Computed values

HSE06 run on Ti on Si's site near the interface of nitrided SiO2 on the polar faces of 4H-SiC, 3.1 Å into the 4H-SiC from interface 1 (4H-SiC Si face (0001), SiO₂ nitrided) (remark: one site in one model; shallow levels aren't counted) finished: stable charge with the Fermi level at the VBM of 4H-SiC = 0.00 e, stable charge with the Fermi level at the CBM of 4H-SiC = -1 e